Calculations on Cs3TlPb4O6 (P2_1/m, no. 11) with HSE06 yield a net moment of 0.00 μB per atom.
Calculations on Ni2Pt7 (P-31m, no. 162) with r2SCAN yield a volume of 14.6 Å³ per atom.
Calculations on CdSiAs2 (cadmium silicon arsenide) (Pna2_1, no. 33) with r2SCAN yield a volume of 24.0 Å³ per atom.
With r2SCAN, we obtain for Ni3Ga4Ge3 (Im-3m, no. 229) a volume of 14.9 Å³ per atom.